Calculated properties

| crystal | space group | system | theory | remark | result |
|---|---|---|---|---|---|
| tetragonal BaTiO3 | P4mm | Hf on Ti's site | r²SCAN | the perfect host is probably unstable at 0 K; this charge state isn't settled | d_min(Hf–O), q = +1 2.02 Å; magnitude of the Hf displacement from its lattice site for defect charge +1 0.08 Å |
| ZnInGaO4 | R3m | Hf on Ga's site | HSE06 | - | d_min(Hf–O), q = +1 1.97 Å; magnitude of the Hf displacement from its lattice site for defect charge +1 0.02 Å |
| B-tantalum pentoxide | - | substitutional Hf impurity at the Ta site (HfTa) | DD-RSH-CAM | - | d_min(Hf–O), q = +1 1.94 Å; magnitude of the Hf displacement from its lattice site for defect charge +1 0.25 Å; d_min(Hf–O), q = 0 1.98 Å; magnitude of the Hf displacement from its lattice site for defect charge 0 0.19 Å; d_min(Hf–O), q = -1 1.94 Å; magnitude of the Hf displacement from its lattice site for defect charge -1 0.03 Å |
| alpha-beryllium oxide | - | substitutional Hf impurity at the Be site (HfBe) | r²SCAN | - | d_min(Hf–O), q = -1 2.00 Å; magnitude of the Hf displacement from its lattice site for defect charge -1 0.52 Å; d_min(Hf–O), q = -3 1.97 Å; magnitude of the Hf displacement from its lattice site for defect charge -3 0.39 Å; d_min(Hf–O), q = -4 1.99 Å; magnitude of the Hf displacement from its lattice site for defect charge -4 0.42 Å |